orthorhombic InSnF$_5$ (space group Immm)
functional: DFT (r2SCAN)
In 5s orbital occupancy per atom: 0.4
mean energy of the filled indium 5s states measured from the valence band edge: -6.67 eV
In 5p orbital occupancy per atom: 0.6
mean energy of the filled indium 5p states measured from the valence band edge: -4.83 eV
Sn 5s orbital occupancy per atom: 1.9
mean energy of the filled tin 5s states measured from the valence band edge: -3.33 eV

trigonal CsAgTcF$_6$ (space group P$\bar{3}$1c)
functional: DFT (r2SCAN)
F 2p orbital occupancy per atom: 5.6
mean energy of the filled fluorine 2p states measured from the valence band edge: -4.13 eV

α-SrGeO$_3$
functional: DFT (r2SCAN)
Ge 4s orbital occupancy per atom: 0.6
mean energy of the filled germanium 4s states measured from the valence band edge: -6.56 eV
Ge 4p orbital occupancy per atom: 1.0
mean energy of the filled germanium 4p states measured from the valence band edge: -3.38 eV
O 2p orbital occupancy per atom: 5.1
mean energy of the filled oxygen 2p states measured from the valence band edge: -1.62 eV

monoclinic C$_4$H$_{18}$CaCl$_2$O$_8$ (space group C2/c)
functional: r2SCAN+rVV10
Cl 3p orbital occupancy per atom: 5.6
mean energy of the filled chlorine 3p states measured from the valence band edge: -0.81 eV

tetragonal MnNi$_6$Rh (space group P4/mmm)
functional: DFT (r2SCAN)
Mn 3d orbital occupancy per atom: 5.7
centroid of the occupied Mn 3d PDOS (E$_F$ = 0): -2.71 eV
Ni 3d orbital occupancy per atom: 8.8
centroid of the occupied Ni 3d PDOS (E$_F$ = 0): -2.36 eV
Rh 4d orbital occupancy per atom: 8.4
centroid of the occupied Rh 4d PDOS (E$_F$ = 0): -3.37 eV

monoclinic CsK(SH)$_2$ (space group Pm)
functional: r2SCAN+rVV10
Cs 5p orbital occupancy per atom: 6.0
mean energy of the filled cesium 5p states measured from the valence band edge: -7.21 eV
K 3p orbital occupancy per atom: 6.0
mean energy of the filled potassium 3p states measured from the valence band edge: -13.02 eV
H 1s orbital occupancy per atom: 0.7
mean energy of the filled hydrogen 1s states measured from the valence band edge: -6.30 eV

monoclinic Ta$_2$TeSe$_2$ (space group P2$_1$/m)
functional: DFT (r2SCAN)
Ta 5d orbital occupancy per atom: 4.1
centroid of the occupied Ta 5d PDOS (E$_F$ = 0): -2.88 eV
Te 5s orbital occupancy per atom: 1.7
centroid of the occupied Te 5s PDOS (E$_F$ = 0): -12.24 eV
Te 5p orbital occupancy per atom: 4.3
centroid of the occupied Te 5p PDOS (E$_F$ = 0): -3.92 eV

orthorhombic ScCo$_6$Ga$_6$ (space group Immm)
functional: DFT (r2SCAN)
Ga 4p orbital occupancy per atom: 2.4
centroid of the occupied Ga 4p PDOS (E$_F$ = 0): -3.92 eV

tetragonal RhCu$_2$Zn (space group I$\bar{4}$m2)
functional: DFT (r2SCAN)
Rh 4d orbital occupancy per atom: 8.8
centroid of the occupied Rh 4d PDOS (E$_F$ = 0): -2.16 eV
Cu 3d orbital occupancy per atom: 9.8
centroid of the occupied Cu 3d PDOS (E$_F$ = 0): -2.81 eV
Zn 3d orbital occupancy per atom: 10
centroid of the occupied Zn 3d PDOS (E$_F$ = 0): -7.22 eV

PtAsS (space group P213)
functional: DFT (r2SCAN)
S 3p orbital occupancy per atom: 4.4
centroid of the occupied S 3p PDOS (E$_F$ = 0): -5.11 eV

triclinic C$_{20}$H$_{20}$N$_6$O$_8$Zn (space group P$\bar{1}$)
functional: r2SCAN+rVV10
N 2p orbital occupancy per atom: 3.6
mean energy of the filled nitrogen 2p states measured from the valence band edge: -3.71 eV
H 1s orbital occupancy per atom: 0.6
mean energy of the filled hydrogen 1s states measured from the valence band edge: -6.00 eV

monoclinic UO$_2$(HSO$_4$)$_2$ (space group P2$_1$/c)
functional: DFT (r2SCAN)
U 6d orbital occupancy per atom: 1.7
mean energy of the filled uranium 6d states measured from the valence band edge: -3.37 eV
U 5f orbital occupancy per atom: 2.6
mean energy of the filled uranium 5f states measured from the valence band edge: -1.29 eV
H 1s orbital occupancy per atom: 0.4
mean energy of the filled hydrogen 1s states measured from the valence band edge: -8.43 eV

monoclinic Co$_2$PdSe$_6$ (space group C2/m)
functional: r2SCAN+rVV10
Co 3d orbital occupancy per atom: 7.7
centroid of the occupied Co 3d PDOS (E$_F$ = 0): -1.64 eV
Pd 4d orbital occupancy per atom: 8.7
centroid of the occupied Pd 4d PDOS (E$_F$ = 0): -3.89 eV
Se 4p orbital occupancy per atom: 4.3
centroid of the occupied Se 4p PDOS (E$_F$ = 0): -3.45 eV

monoclinic CsK$_2$InO$_3$ (space group C2/m)
functional: DFT (r2SCAN)
Cs 5p orbital occupancy per atom: 5.9
mean energy of the filled cesium 5p states measured from the valence band edge: -7.34 eV
K 3p orbital occupancy per atom: 6.0
mean energy of the filled potassium 3p states measured from the valence band edge: -12.75 eV
In 5s orbital occupancy per atom: 0.7
mean energy of the filled indium 5s states measured from the valence band edge: -4.16 eV

tetragonal GdMg (space group P4/mmm)
functional: DFT (r2SCAN)
Gd 5d orbital occupancy per atom: 2.6
centroid of the occupied Gd 5d PDOS (E$_F$ = 0): -1.16 eV
Gd 4f orbital occupancy per atom: 7.0
centroid of the occupied Gd 4f PDOS (E$_F$ = 0): -5.65 eV

triclinic C$_3$H$_{10}$Cl$_5$Hg$_2$N (space group P$\bar{1}$)
functional: r2SCAN+rVV10
C 2p orbital occupancy per atom: 3.1
mean energy of the filled carbon 2p states measured from the valence band edge: -4.36 eV
Cl 3p orbital occupancy per atom: 5.6
mean energy of the filled chlorine 3p states measured from the valence band edge: -1.34 eV

Fr2TlInBr6 (space group Fm-3m)
functional: r2SCAN+rVV10
Br 4p orbital occupancy per atom: 5.5
mean energy of the filled bromine 4p states measured from the valence band edge: -1.92 eV

hexagonal Ti$_3$Pd$_2$In$_3$ (space group P$\bar{6}$2m)
functional: DFT (r2SCAN)
In 5p orbital occupancy per atom: 2.4
centroid of the occupied In 5p PDOS (E$_F$ = 0): -3.06 eV

monoclinic BaGeO$_3$ (space group C2/c)
functional: DFT (r2SCAN)
O 2p orbital occupancy per atom: 5.2
mean energy of the filled oxygen 2p states measured from the valence band edge: -1.98 eV

orthorhombic SrPd$_5$Sb$_3$ (space group Cmcm)
functional: DFT (r2SCAN)
Pd 4d orbital occupancy per atom: 9.4
centroid of the occupied Pd 4d PDOS (E$_F$ = 0): -3.29 eV
Sb 5s orbital occupancy per atom: 1.6
centroid of the occupied Sb 5s PDOS (E$_F$ = 0): -10.15 eV
Sb 5p orbital occupancy per atom: 3.6
centroid of the occupied Sb 5p PDOS (E$_F$ = 0): -3.77 eV

orthorhombic K$_2$AgNbTe$_4$ (space group Fddd)
functional: r2SCAN+rVV10
K 3p orbital occupancy per atom: 6.0
mean energy of the filled potassium 3p states measured from the valence band edge: -14.09 eV
Ag 4d orbital occupancy per atom: 9.8
mean energy of the filled silver 4d states measured from the valence band edge: -4.16 eV
Nb 4d orbital occupancy per atom: 4.2
mean energy of the filled niobium 4d states measured from the valence band edge: -2.18 eV

Pd7Te (space group Fm-3m)
functional: DFT (r2SCAN)
Pd 4d orbital occupancy per atom: 9.3
centroid of the occupied Pd 4d PDOS (E$_F$ = 0): -2.49 eV
Te 5s orbital occupancy per atom: 1.7
centroid of the occupied Te 5s PDOS (E$_F$ = 0): -12.68 eV
Te 5p orbital occupancy per atom: 3.6
centroid of the occupied Te 5p PDOS (E$_F$ = 0): -5.79 eV

monoclinic La$_5$As$_2$O$_{10}$Br (space group C2/m)
functional: DFT (r2SCAN)
La 5d orbital occupancy per atom: 1.1
mean energy of the filled lanthanum 5d states measured from the valence band edge: -2.54 eV
La 4f orbital occupancy per atom: 0.2
mean energy of the filled lanthanum 4f states measured from the valence band edge: -1.65 eV
As 4s orbital occupancy per atom: 1.3
mean energy of the filled arsenic 4s states measured from the valence band edge: -6.84 eV

ZrCuSiP (space group P4/nmm)
functional: DFT (r2SCAN)
P 3p orbital occupancy per atom: 4.0
centroid of the occupied P 3p PDOS (E$_F$ = 0): -4.49 eV